DFT results

Compound & Space group & Case & Functional & Result & measured \\
\hline
Fe6PdCuAl8 & P4/mmm & - & r2SCAN+DMFT at 600 K with a fixed double counting, paramagnetic & paramagnet's gap by DMFT 0.0 eV; largest instantaneous local moment along one axis by DMFT 1.67 μB; paramagnet's largest lasting local moment along one axis by DMFT 0.55 μB & - \\
Ni4Pd5Cu & P4/m & double counting: fixed, bands: pbesol, kelvin: 600 & PBEsol+DMFT at 600 K with a fixed double counting, paramagnetic & paramagnet's gap by DMFT 0.0 eV; mass enhancement by DMFT 2.11; electronic heat capacity coefficient γ by DMFT, per formula unit 123.5 mJ/(mol K²); paramagnet's largest lasting local moment along one axis by DMFT 0.58 μB; largest instantaneous local moment along one axis by DMFT 1.06 μB & - \\
triclinic RhBi2 & - & - & r2SCAN+DMFT at 600 K with a fixed double counting, paramagnetic & paramagnet's gap by DMFT 0.0 eV; mass enhancement by DMFT 1.05; electronic heat capacity coefficient γ by DMFT, per formula unit 1.1 mJ/(mol K²); largest instantaneous local moment along one axis by DMFT 1.16 μB; paramagnet's largest lasting local moment along one axis by DMFT 0.02 μB & RhBi2 (phase not stated): band gap 0 eV (a metal, no gap) \\
CrRh2Pt & P4/mmm & double counting: fixed, bands: r2scan, kelvin: 600 & r2SCAN+DMFT at 600 K with a fixed double counting, paramagnetic & paramagnet's gap by DMFT 0.0 eV; paramagnet's largest lasting local moment along one axis by DMFT 2.40 μB; largest instantaneous local moment along one axis by DMFT 3.02 μB & - \\
Co6BeSi12 & C2/m, monoclinic & double counting: fixed, bands: r2scan, kelvin: 600 & r2SCAN+DMFT at 600 K with a fixed double counting, paramagnetic & paramagnet's gap by DMFT 0.0 eV; mass enhancement by DMFT 1.09 & - \\
Cr3Si-type trimolybdenum silicide & - & - & r2SCAN+DMFT at 600 K with a fixed double counting, paramagnetic & paramagnet's gap by DMFT 0.0 eV; mass enhancement by DMFT 1.10; largest instantaneous local moment along one axis by DMFT 1.73 μB; paramagnet's largest lasting local moment along one axis by DMFT 0.00 μB & band gap 0 eV (a metal, no gap) \\
Fe3Al2B2 & Cmmm & - & r2SCAN+DMFT at 600 K with a fixed double counting, paramagnetic & paramagnet's gap by DMFT 0.0 eV; largest instantaneous local moment along one axis by DMFT 1.75 μB; paramagnet's largest lasting local moment along one axis by DMFT 0.58 μB & - \\
NbFe6Al5 & P2/m & double counting: fixed, bands: pbesol, kelvin: 300 & PBEsol+DMFT at 300 K with a fixed double counting, paramagnetic & paramagnet's gap by DMFT 0.0 eV; mass enhancement by DMFT 2.33; electronic heat capacity coefficient γ by DMFT, per formula unit 78.4 mJ/(mol K²); paramagnet's largest lasting local moment along one axis by DMFT 0.61 μB; largest instantaneous local moment along one axis by DMFT 1.87 μB & - \\
CaFeNiP2 & I-4m2 & double counting: fixed, bands: pbesol, kelvin: 600 & PBEsol+DMFT at 600 K with a fixed double counting, paramagnetic & paramagnet's gap by DMFT 0.0 eV; mass enhancement by DMFT 2.18; electronic heat capacity coefficient γ by DMFT, per formula unit 26.8 mJ/(mol K²); paramagnet's largest lasting local moment along one axis by DMFT 1.03 μB; largest instantaneous local moment along one axis by DMFT 1.91 μB & - \\
Ca2FeRh4B4 & Fmmm, orthorhombic & double counting: fixed, bands: r2scan, kelvin: 600 & r2SCAN+DMFT at 600 K with a fixed double counting, paramagnetic & paramagnet's gap by DMFT 0.0 eV; largest instantaneous local moment along one axis by DMFT 1.98 μB & - \\
Nb3Mn & Pm-3n & double counting: fixed, bands: pbesol, kelvin: 600 & PBEsol+DMFT at 600 K with a fixed double counting, paramagnetic & paramagnet's gap by DMFT 0.0 eV; mass enhancement by DMFT 1.45; electronic heat capacity coefficient γ by DMFT, per formula unit 13.8 mJ/(mol K²); paramagnet's largest lasting local moment along one axis by DMFT 0.90 μB; largest instantaneous local moment along one axis by DMFT 2.31 μB & - \\
NiPd & R-3m, rhombohedral & double counting: fixed, kelvin: 600 & PBEsol+DMFT at 600 K with a fixed double counting, paramagnetic & paramagnet's gap by DMFT 0.0 eV; mass enhancement by DMFT 2.60; electronic heat capacity coefficient γ by DMFT, per formula unit 36.9 mJ/(mol K²); paramagnet's largest lasting local moment along one axis by DMFT 0.60 μB; largest instantaneous local moment along one axis by DMFT 1.06 μB & - \\